Computed values

GW (G0W0@r²SCAN) run on Sc₂O₂ClBr (Pmm2) finished: calculated bandgap = 6.53 eV
HSE run on (110) MgHfCuZn surface (F-43m), d_slab = 9.0 Å finished: calculated bandgap = 0.00 eV
r²SCAN run on Ni3Cu2Ga (P-3m1) finished: calculated bandgap = 0.00 eV
HISS run on perovskite InCrO₃ (remark: not the ground state) finished: calculated bandgap = 4.05 eV